Computed values

| Crystal | Space group | System | Theory | Result | experimental value |
|---|---|---|---|---|---|
| Y2ZrN3 | C2/m, #12 | spin-orbit: if heavy | r2SCAN with the coupling to phonons | linear specific heat coefficient γel (r2SCAN, incl. any SOC correction) 3.63 mJ/(mol K²) | - |
| Zn2Si2AsP3 | C2 | - | DFT (r2SCAN) | bulk elastic modulus 89 GPa | - |
| BaAgSF | P4/nmm | - | r2SCAN+rVV10 | bulk elastic modulus 62 GPa | - |
| Hf2SnSb3 | P2_1/m, #11 | - | r2SCAN+rVV10, with independent particles | thin-film extinction coefficient (k) at λ = 193 nm 2.68; film refractive index at 193 nm 1.21 | - |
| BeTe | F-43m, #216 | - | r2SCAN+rVV10 | theoretical density 5.06 g/cm³; energy above the convex hull of competing phases -461 meV/atom; cohesive energy of the solid 3.66 eV atom⁻¹ | density = 5.09 g/cm³, cohesive energy = 661 kJ/mol (heats of formation) |
| Ag2CdZn3Ga2S8 | P1 | - | DFT (r2SCAN) | volume per atom 21.2 Å3/atom | - |
| CdHfO3 | Pnma, #62 | - | Boltzmann equation in r2SCAN | relative coherence contribution to the lattice thermal conductivity at 300 K (BTE, r2SCAN) 14.78 %; κph anisotropy ratio (max/min, 300 K, r2SCAN-BTE) 1.05; lattice thermal conductivity along the least conductive direction at 300 K (r2SCAN) 3.55 W/(m·K); mean relative phonon linewidth at 300 K (BTE, r2SCAN) 3.24 %; directionally averaged lattice thermal conductivity κL at 300 K from the r2SCAN phonon BTE 3.62 W/(m·K) | - |
| Th3Al4 | Immm | - | DFT (r2SCAN) | shear modulus of elasticity 47 GPa; Young's modulus 119 GPa | - |